Computed values

Compound & Space group & System & Functional & Result \\
\hline
rhombohedral RbTmO$_{2}$ & R-3m & Rb 3d5/2 core level & HSE06 & binding energy with respect to the top of the valence band 107.13 eV \\
orthorhombic Bi$_{2}$TeO$_{6}$ & Cmce & O 1s core level, reference: IrO2, in space group 136 & r²SCAN & binding energy with respect to the top of the valence band 528.31 eV; XPS binding energy shift -1.69 eV; core-level shift in the initial-state approximation -2.84 eV; BE shift due to core-hole screening 1.15 eV \\
beta′-MoO$_{3}$ & - & O 1s core level, reference: IrO2, in space group 136 & r²SCAN & binding energy with respect to the top of the valence band 528.09 eV; XPS binding energy shift -1.91 eV; core-level shift in the initial-state approximation -2.82 eV; BE shift due to core-hole screening 0.91 eV \\
orthorhombic Sc$_{2}$S$_{3}$ & Fddd & Sc 2p3/2 core level & HSE06 & binding energy with respect to the top of the valence band 399.12 eV \\
InSbS3 & Pnma & S 2p3/2 core level & HSE06 & binding energy with respect to the top of the valence band 159.95 eV \\
monoclinic AgSnO₅As & C2/c & As 3d core level, reference: arsenic, in space group 166 & r²SCAN & binding energy with respect to the top of the valence band 43.41 eV; XPS binding energy shift 1.71 eV; core-level shift in the initial-state approximation 0.39 eV; BE shift due to core-hole screening 1.32 eV \\
orthorhombic ordered Sc$_{0.5}$Al$_{0.5}$N & Pmc2$_{1}$ & N 1s core level & HSE06 & binding energy with respect to the top of the valence band 393.50 eV \\
clinopyroxene ZnSiO$_{3}$ & - & Si 2p3/2 core level & HSE06 & binding energy with respect to the top of the valence band 98.65 eV \\